A surface O atom (bonded to Zn, and to Sn of the adsorbate; 0.7 Å above the adsorbate-free surface's top heavy atom) beside the adsorbed product of the step O-H* + Sn(tBu)(NMe2)3 → O-Sn(tBu)(NMe2)2* + HNMe2 on hydroxyl-covered wurtzite-type ZnO(0001) bearing 5.6 bridge-bonded OH groups per square nanometer (coverage 0.92 per nm²) was studied in r2SCAN on r2SCAN+rVV10 geometries (remark: the slab has an unscreened polarization field; the product may have lower forms), where its Bader charge of O (ground state) equals -1.25 e and its Bader charge of O (with the core hole, counting its charge) equals -0.77 e.

A PKA on the Si sublattice of Si2N2O (disilicon dinitride oxide) (sinoite structure, axes c < b < a, bonded to 3 N and 1 O, 200-atom cell at 0 K, kicked about 3° off [100], 59° from pointing at a bonded neighbour, on a line that passes 1.5 Å from the N atom 0.9 Å ahead) was studied in r2SCAN molecular dynamics (remark: this method missed its lab check in oxides; a lower window of damage may have been missed; from the kinematics of one head-on collision with a free atom), where its minimum Xe ion energy to give the threshold recoil (for any lasting damage) equals 84.6 eV and its minimum electron energy to give the threshold recoil (for any lasting damage) equals 439 keV.